crystal	method	remark	result
C2/c Y2SiO5(10-1) on Pnma YF3(010)	r2SCAN+rVV10	-	work of separation 0.954 J m-2; shortest interatomic distance across the interface 2.16 Å; interface dipole potential step ΔV -0.000615 eV
amorphous Al2O3 with a La3Ti metal gate	r2SCAN meta-GGA	a learned potential made the glass; this method failed a lab check: effective work function on HfO₂	gate electrode EWF 3.41 eV